Calculated properties

When an interstitial boron atom in MgZnSe₂ in P-4m2, no. 115 (an ordered alloy) is calculated with HSE06 hybrid DFT, the distance from the B atom to its nearest neighbour, Se (charge +3) is 2.10 Å, the distance from the B atom to its nearest neighbour, Zn (charge +1) is 1.95 Å, the distance from the B atom to its nearest neighbour, Se (charge 0) is 1.88 Å and the distance from the B atom to its nearest neighbour, Se (charge -1) is 1.95 Å.